## BaSrGa (I4mm)
r2SCAN+rVV10 results
L*: 79
CIELAB a* (+ red, − green): -2
CIELAB b* (+ yellow, − blue): 7
C*ab: 7

## VRhIrZn (F-43m, #216)
r2SCAN results
L*: 80
CIELAB a* (+ red, − green): 3
CIELAB b* (+ yellow, − blue): -4
C*ab: 5

## La2Pd3AlSn4 (P-4m2, #115)
r2SCAN results
L*: 77
CIELAB a* (+ red, − green): 1
CIELAB b* (+ yellow, − blue): 2
C*ab: 2

## WRuZn (P4/nmm, #129)
r2SCAN results
L*: 80
CIELAB a* (+ red, − green): -1
CIELAB b* (+ yellow, − blue): -4
C*ab: 4

## SrLaGe4 (I-4m2, #119)
r2SCAN results
L*: 75
CIELAB a* (+ red, − green): 2
CIELAB b* (+ yellow, − blue): 3
C*ab: 3

## Li2AgGe (R-3m)
r2SCAN results
L*: 70
CIELAB a* (+ red, − green): 17
CIELAB b* (+ yellow, − blue): 16
C*ab: 23

## BaSbP (P21/m, #11)
r2SCAN+rVV10 results
L*: 75
CIELAB a* (+ red, − green): 1
CIELAB b* (+ yellow, − blue): 8
C*ab: 8

## CaAu4Al2 (I4/mmm, #139)
r2SCAN results
L*: 85
CIELAB a* (+ red, − green): 0.00
CIELAB b* (+ yellow, − blue): 6
C*ab: 6